Calculations on rhombohedral IrRe₃Si₄ (R3, no. 146) with DFT (r2SCAN) yield a shear modulus of 103 GPa and a Young's modulus of 272 GPa.
With DFT (r2SCAN), we obtain for alumotantite (aluminum tantalate) a shear modulus of 143 GPa and a Young's modulus of 363 GPa.
With DFT (r2SCAN), we obtain for orthorhombic HgPt₄CsAs (Cmmm, no. 65) a shear modulus of 16 GPa and a Young's modulus of 42 GPa.
With DFT (r2SCAN), we obtain for Mo2N (I41/amd) a shear modulus of 94 GPa and a Young's modulus of 257 GPa. Experiment gives Mo2N (fcc, Fm-3m) a Young's modulus of 401 GPa (film, nanoindentation).
Calculations on triclinic Be₅La₄B₁₁O₂₇F (P1, no. 1) with DFT (r2SCAN) yield a shear modulus of 118 GPa and a Young's modulus of 287 GPa.
Calculations on monoclinic Mo₂Al₂BiLaO₁₂ (Pc, no. 7) with r2SCAN+U yield a shear modulus of 86 GPa and a Young's modulus of 209 GPa.
Calculations on orthorhombic ordered Ga₀.₅Al₀.₅P (Pmc2₁, no. 26) with DFT (r2SCAN) yield a shear modulus of 53 GPa and a Young's modulus of 133 GPa.
Calculations on orthorhombic CdK₂GeSe₄ (Pca2₁, no. 29) with r2SCAN+rVV10 yield a shear modulus of 11 GPa and a Young's modulus of 28 GPa.
With r2SCAN+rVV10, we obtain for CdGeTeSe (P3m1) a shear modulus of 17 GPa and a Young's modulus of 46 GPa.
With r2SCAN+rVV10, we obtain for rhombohedral Bi₂TeS₂ (R3m, no. 160) a shear modulus of 21 GPa and a Young's modulus of 52 GPa.
Calculations on NaY6Bi2MgTe6 (P3m1) with r2SCAN+rVV10 yield a shear modulus of 22 GPa and a Young's modulus of 57 GPa.
Calculations on orthorhombic iron(III) niobate (Pmmn, no. 59) with r2SCAN+U yield a shear modulus of 96 GPa and a Young's modulus of 251 GPa.
With DFT (r2SCAN), we obtain for HfTa2Nb5 (Cmmm) a shear modulus of 33 GPa and a Young's modulus of 92 GPa.
With DFT (r2SCAN), we obtain for InGaTeSe (R3m) a shear modulus of 12 GPa and a Young's modulus of 30 GPa.
Calculations on monoclinic GaRbCs₂OS₂ (P2₁/c, no. 14) with DFT (r2SCAN) yield a shear modulus of 9 GPa and a Young's modulus of 24 GPa.
Calculations on cubic LiSb₂S₄ (Fd3̄m, no. 227) with r2SCAN+rVV10 yield a shear modulus of 11 GPa and a Young's modulus of 29 GPa.
Calculations on orthorhombic vanadium pentoxide (Cmm2, no. 35) with r2SCAN+U+rVV10 yield a shear modulus of 45 GPa and a Young's modulus of 116 GPa.
Calculations on monoclinic Ti₂TlKCs₄O₇ (P2₁, no. 4) with DFT (r2SCAN) yield a shear modulus of 9.8 GPa and a Young's modulus of 25.7 GPa.
Calculations on monoclinic Ga₃N₂O₂F₁₁ (P2₁/c, no. 14) with r2SCAN+rVV10 yield a shear modulus of 33 GPa and a Young's modulus of 83 GPa.
Calculations on orthorhombic PtPd₂Cu₃O₆ (Pmna, no. 53) with DFT (r2SCAN) yield a shear modulus of 44 GPa and a Young's modulus of 121 GPa.
Calculations on tetragonal Pd₄Ba₅S (P4̄m2, no. 115) with DFT (r2SCAN) yield a shear modulus of 17 GPa and a Young's modulus of 43 GPa.
With r2SCAN+rVV10, we obtain for trigonal ordered PbSb₀.₂₅P₀.₇₅ (P3̄, no. 147) a shear modulus of 12 GPa and a Young's modulus of 32 GPa.
Calculations on AlP (Pbam) with DFT (r2SCAN) yield a shear modulus of 44 GPa and a Young's modulus of 113 GPa.
Calculations on high-temperature barium metasilicate with DFT (r2SCAN) yield a shear modulus of 31 GPa and a Young's modulus of 80 GPa.